First-principles data

Lu3O4Br (#123) was studied in TASK, where its effective mass of electrons equals 0.44 m_0. Nb6As5P (#189) was studied in MACE-MPA-0 (machine-learned potential), where its lowest zone-centre optic mode frequency (negative when imaginary) equals 113.7 cm^-1. Within Stillinger-Weber (force field), Cd2ZnSeS2 (#36) is found to have a highest zone-center phonon frequency of the computed cell of 428.6 cm^-1. Within PET-MAD-S 1.6 (machine-learned potential), Mg2Cd5STe6 (R3m) (+2.4% biaxial strain in the (0001) plane) is found to have a volume of 34.1 Å³ per atom. Within DFT-PBEsol, Nb2V3Zn (#38) is found to have a longitudinal sound velocity vl (polycrystalline) of 5.384 km s⁻¹, a polycrystalline transverse sound velocity of 2.176 km s⁻¹ and a Debye temperature ΘD from the average sound velocity of 299.8 K. Within DFT-r2SCAN, PdMg5 (#189) is found to have a theoretical band-gap energy of 0.00 eV. GeGa2O4 (#40) (under biaxial strain of +2% in the (010) plane, other dimensions fixed) was studied in DFT-PBEsol, where its static dielectric constant equals 10.0. Within SG4, TaW2C2 (#12) is found to have a volume of 11.8 Å³ per atom. Within HSEsol+SOC, La2GeSi (#26) is found to have a density of states within about 0.2 eV of the Fermi energy of 0.697 states/eV per atom. Y2ScPt6Pd3 (#12) (+1.5% (010) biaxial strain) was studied in SOGGA11, where its theoretical band-gap energy equals 0.00 eV. NaGeAs (R3m) was studied in DFT-PBEsol (remark: doubtful), where its static dielectric constant equals 16.6. CoIr3Sb4S4 (#146) was studied in DFT-PBEsol, where its volume equals 17.7 Å³ per atom. LiFeSn2O6 (#146) was studied in DFT-PBEsol (remark: not the ground state), where its magnetization M equals 0.50 μB/atom. Within DFT-r2SCAN, ScInAl2N4 (#166) (P = 5 GPa) is found to have a (V − V0)/V0 of -2.035 %. K3Sc2AlSb3H3 (#146) was studied in HISS+SOC, where its volume equals 28.5 Å³ per atom. GaAl2NP2 (P3m1) (+0.5% biaxial strain in the (0001) plane) was studied in DFT-r2SCAN, where its volume equals 17.0 Å³ per atom.